Calculated properties

With PBE+D3(BJ), we obtain for VSn2S6 (C2/m, No. 12) a density of states within about 0.2 eV of the Fermi level of 0.405 states/eV per atom, a spin polarisation near the Fermi level of 87.14 % and a largest spin moment on one atom of 1.035 μB.
Calculations on Sc3GaInN5 (Fmm2, No. 42) with r2SCAN meta-GGA yield a mean electron effective mass of 0.32 electron masses.
Calculations on Ag substituting for Pd in MnP-type PdSi (Pnma) (1 in 16) with rev-vdW-DF2 yield a density of states within about 0.4 eV of the Fermi level of 0.287 states/eV per atom.
Calculations on a K-for-Ba substitution (K_Ba) in Ba2HfZrO6 (P4/mmm, No. 123) (25% K doping) with revPBE (remark: doubtful: the moment doesn't fit the electron count, so bands are partly filled on this k-mesh) yield a net spin moment of the cell of 0.671 μB and a largest spin moment on one atom of 0.062 μB.